DFT results

formula	method	remark	decadic logarithm of the forward rate coefficient in s⁻¹ at 200 °C	decadic logarithm of the forward rate coefficient in s⁻¹ at 300 °C	decadic logarithm of the forward rate coefficient in s⁻¹ at 400 °C	log10(k_rev/s⁻¹) at 300 °C, per site at unit coverages	log10 of the reactive sticking probability at 300 °C
splitting of an adsorbed NHNH molecule into 2 NH adspecies on Rh(100)	harmonic transition-state theory on optB88-vdW//rev-vdW-DF2	the same calculation in rev-vdW-DF2 missed its lab check on barriers	5.8	7.1	8.1	-2.9	0.0